First-principles data

compound  method  log10 of the forward rate constant in s⁻¹ (200 °C)  log10 of the forward rate constant in s⁻¹ (300 °C)  log10 of the forward rate constant in s⁻¹ (400 °C)  log10 of the backward rate constant in s⁻¹ (300 °C, per site at unit coverages)  log10 of the reaction probability per collision from the gas (300 °C)
H-transfer step from adsorbed BH2Br to the W(110) surface, BH2Br* → BHBr* + H*  harmonic transition-state theory on RPBE//rev-vdW-DF2  9.7  10.4  11.0  8.1  0.0